First-principles data

| compound | symmetry | theory | ΔE_f [eV atom⁻¹] |
|---|---|---|---|
| Nb5Al | Cmmm | r2SCAN+D3(BJ)-ATM | -0.1 |